First-principles data

Task: estimate the r2SCAN result for Te_Si at the perfect screw dislocation in Si (elemental silicon) (space group No. 227) (Burgers vector 1/2⟨110⟩, line along ⟨110⟩, core structure: glide set, reconstructed with a double period, one defect per 15.4 Å of line) (remark: this method missed its lab check).
Answer: defect–dislocation interaction energy, attraction counted as positive, Fermi energy 0.21 eV above the valence band edge 0.73 eV and defect–dislocation interaction energy, attraction counted as positive, Fermi energy 0.57 eV above the valence band edge 1.18 eV